Simulation summary

O vacancy with added F near the interface of monoclinic HfO2(001) on amorphous SiO2, z = 0.6 Å into amorphous SiO2, with z = 0 at interface 1
functional: hybrid DFT (HSE06)
remark: one site in one model; a metastable level; this method missed its lab check
defect level (+1/0) measured from the valence band edge of monoclinic HfO2: 5.38 eV

Ga2O3 in the amorphous phase, O atom (neighbours Ga at 1.83 Å (which has 4 O), Ga at 1.92 Å (4 O), Ga at 1.98 Å (5 O); 1.82 Å from the defect) at an O vacancy (charge +2; the missing O was bonded to 3 Ga; nearest metals Ga at 2.0 Å, Ga at 2.2 Å, Ga at 2.6 Å, Ga at 3.1 Å and Ga at 3.4 Å)
functional: r2SCAN with a full core hole
remark: such values missed their lab check; a learned potential made the glass
ΔE_onset (O K-edge XAS, relative to the same atom without the defect): 0.20 eV
O K-edge absorption centroid shift relative to the same atom without the defect: -0.12 eV

bare monoclinic ZrO2(-111), reaction Ti(OiPr)4 → Ti(OiPr)3* + OiPr* (dissociative adsorption), 1.33 nm² cell
functional: HSE06-D3(BJ)//r2SCAN+rVV10
remark: not checked against measurements
energy of adsorption of the unreacted species (exothermic taken as negative): -4.13 eV
reaction energy relative to the separated reactants: -4.04 eV
ΔE from isolated reactants to the product in its lowest-energy configuration found: -4.14 eV

In-Ga-Zn oxide (amorphous, 2:3:1 metal atomic ratio), O atom (bonded to 1 In and 2 Ga; to 2 In and 2 Ga without the defect; 3.39 Å from the defect) at interstitial H (charge +1; as a hydroxyl; nearest metals Ga at 2.3 Å, In at 2.6 Å, In at 2.7 Å, In at 2.9 Å and In at 2.9 Å)
functional: DFT (r2SCAN)
remark: not checked against measurements; a learned potential made the glass; without the cell's charged background, about 0.2 eV higher per unit of positive charge; with the core hole its sign may differ
ΔEB(O 1s, initial state) with respect to the pristine-film O average: 0.13 eV
O 1s binding energy shift without final-state effects, relative to the same atom in the absence of the defect: 0.15 eV

Cl-covered Si0.5Ge0.5(100)(2×1) (two Cl per dimer, one on each atom), one impact of a neutral 35 eV Ar atom, normal incidence, aimed 0.1 Å from the middle of the widest gap between the top atoms, path passing 1.85 Å from Ge 1.2 Å below the top and 0.23 Å from Ge 2.5 Å below the top, slab at 0 K
functional: DFT (r2SCAN)
remark: not checked against measurements; the slab is thin for this impact; one trajectory, not a mean
lasting change in total energy on going from the undisturbed target and free incident particle to the relaxed target plus any departed particles at rest: 6.97 eV

a free-standing (111) film of 10 cation layers cut from polar orthorhombic (Pca21) HfO2, polar axis c, with 4 H2O taken up on each face and 1 × (H⁺ taken off on the positive face and H⁺ added on the negative face) per 45 Å² cell
functional: r2SCAN+rVV10
remark: not checked against measurements; some molecules are loosely bound and turn easily; sensitive to the arrangement of H; the k-mesh can miss a band edge
electron affinity χ of the positively poled surface, referenced to the bulk conduction band minimum: 1.42 eV
Eea relative to the bulk conduction-band edge (negatively polarised face): 0.10 eV

pristine (10-10) face of AlN, ordered monolayer of the phosphonic acid C10H6F17O3P (R-PO(OH)2 → RPO3H* + H*, R = 1H,1H,2H,2H-perfluorodecyl, H* on a surface anion), Γ = 2.59 molecules nm⁻², 2/cell
functional: optB88-vdW on rev-vdW-DF2 geometries
remark: not checked against measurements; protons moved, so the layer isn't quite the equation's product
reaction energy per molecule relative to the uncoated surface and gas-phase molecules (negative = favorable): -7.63 eV

additional N atom in a-Ru80P20, mean across models, saddle point controlling the easiest unbounded migration path
functional: DFT (r2SCAN)
remark: a learned potential made the glass
shortest N–host distance: 1.89 angstrom
number of host atoms coordinating N: 4